At the r2SCAN-D4//ωB97X-D3(BJ) level, the gas-phase electron–FeH(CO) collision process yielding the Fe(CO)⁺ fragment ion, a neutral H atom and 2 free electrons (remark: not checked against measurements) shows a thermodynamic threshold energy at 0 K of 10.17 eV. According to r2SCAN-D4//ωB97X-D3(BJ), the gas-phase dissociative ionization e⁻ + Ir(hfac)(CO) → Ir(hfac) + CO⁺ + 2 e⁻ (hfac: hexafluoroacetylacetonato) (remark: not checked against measurements) has a thermodynamic threshold energy at 0 K of 17.12 eV. According to ωB97M-V//ωB97X-D3(BJ), the gas-phase dissociative electron attachment e⁻ + TaCl3(OiPr) → TaCl2(OiPr)⁻ + Cl (remark: not checked against measurements) has a thermodynamic threshold energy at 0 K of 3.51 eV. At the B2GP-PLYP-D3(BJ)//ωB97X-D3(BJ) level, the electron-induced loss of a singly charged fluorine cation from gas-phase SiFBrI leaving neutral SiBrI and 2 free electrons (remark: not checked against measurements) shows a thermodynamic threshold energy at 0 K of 22.05 eV. At the PBE0-D3(BJ)//ωB97X-D3(BJ) level, the gas-phase dissociative ionization e⁻ + Ni(CO)3(PMe3) → Ni(CO)2(PMe3) + CO⁺ + 2 e⁻ (remark: not checked against measurements) shows a thermodynamic threshold energy at 0 K of 15.29 eV. According to r2SCAN-D4//ωB97X-D3(BJ), the gas-phase dissociative ionization e⁻ + HfCp2(OMe)2 → HfCp(OMe)2⁺ + Cp + 2 e⁻ (remark: not checked against measurements) has a thermodynamic threshold energy at 0 K of 9.17 eV. At the CCSD(T)//ωB97X-D3(BJ) level, the gas-phase dissociative electron attachment e⁻ + SiH3(iPr) → SiH3 + iPr⁻ (remark: not checked against measurements) shows a thermodynamic threshold energy at 0 K of 3.66 eV. According to r2SCAN-D4//ωB97X-D3(BJ), the gas-phase dissociative ionization e⁻ + MeCH=NH → CH2CHNH⁺ (rearranged) + H + 2 e⁻ (parent molecule: ethanimine) has a thermodynamic threshold energy at 0 K of 12.03 eV.